Computed values

amorphous In-Ga-Zn oxide (In:Ga:Zn = 1:4:1), O atom (bonded to 3 Ga at 1.83 to 1.90 Å), defect-free, quenched sample 4 / LAK on r2SCAN geometries (remark: such values missed their lab check; a learned potential made the glass) / oxygen-17 quadrupolar coupling C_Q: 5.42 MHz
amorphous phase of In-Ga-Zn-O with 3:1:1 cation stoichiometry, O atom (bonded to 4 In; 3.41 Å from the defect) at an O vacancy (charge +2; the missing O was bonded to 2 In and 1 Ga; nearest metals Ga at 1.8 Å, In at 2.0 Å, In at 2.5 Å, In at 3.4 Å and Zn at 3.5 Å) / LAK on r2SCAN geometries (remark: such values missed their lab check; a learned potential made the glass; includes a lasting rearrangement of the glass; the sign means little, as η is near 1) / oxygen-17 quadrupolar coupling C_Q: -1.00 MHz
a-InZnO (In:Zn = 5:1), O atom (bonded to 2 In and 2 Zn at 1.93 to 2.16 Å), pristine structure from quench run 7 / LAK on r2SCAN geometries (remark: such values missed their lab check; a learned potential made the glass) / oxygen-17 quadrupolar coupling C_Q: 0.95 MHz
a-InGaO (In:Ga = 1:2), O atom (bonded to 1 In and 2 Ga at 1.85 to 2.10 Å) (the higher in coupling of 2 such), pristine structure from quench run 8 / r2SCAN with semicore states (remark: such values missed their lab check; a learned potential made the glass) / oxygen-17 quadrupolar coupling C_Q: 5.20 MHz
a-InZnO (In:Zn = 2:1), O atom (bonded to 3 In and 1 Zn; 2.84 Å from the defect) at an O vacancy holding one H (charge +1; as H on metal; the missing O was bonded to 2 In and 1 Zn; nearest metals Zn at 1.8 Å, In at 2.1 Å, In at 2.6 Å, In at 3.7 Å and Zn at 3.8 Å) / r²SCAN (remark: such values missed their lab check; a learned potential made the glass; includes a lasting rearrangement of the glass) / oxygen-17 quadrupolar coupling C_Q: 1.77 MHz / quadrupolar asymmetry parameter ηQ: 0.49
a-InZnO (In:Zn = 1:2), O atom (bonded to 3 In and 1 Zn; to 2 In and 2 Zn without the defect; 1.91 Å from the defect) at an O vacancy holding two H (charge 0; as two H on metals; the missing O was bonded to 1 In and 3 Zn; nearest metals Zn at 1.8 Å, In at 1.8 Å, Zn at 2.2 Å, Zn at 2.7 Å and In at 3.2 Å) / LAK on r2SCAN geometries (remark: such values missed their lab check; a learned potential made the glass; the sign means little, as η is near 1) / oxygen-17 quadrupolar coupling C_Q: -2.31 MHz
amorphous phase of In-Ga-Zn-O with 3:2:1 cation stoichiometry, O atom (bonded to 4 In; 3.90 Å from the defect) at an O vacancy (charge 0; the missing O was bonded to 4 In; nearest metals In at 1.7 Å, In at 2.1 Å, In at 2.1 Å, In at 2.3 Å and Ga at 3.3 Å) / LAK on r2SCAN geometries (remark: such values missed their lab check; a learned potential made the glass) / oxygen-17 quadrupolar coupling C_Q: 2.45 MHz
amorphous In-Ga-Zn oxide (In:Ga:Zn = 1:3:6), O atom (bonded to 1 Ga and 3 Zn; 2.92 Å from the defect) at an O vacancy (charge 0; the missing O was bonded to 2 Ga and 1 Zn; nearest metals Ga at 1.5 Å, Ga at 1.6 Å, Zn at 2.4 Å, Ga at 3.3 Å and Zn at 3.5 Å) / r²SCAN (remark: such values missed their lab check; a learned potential made the glass) / oxygen-17 quadrupolar coupling C_Q: 2.79 MHz / quadrupolar asymmetry parameter ηQ: 0.83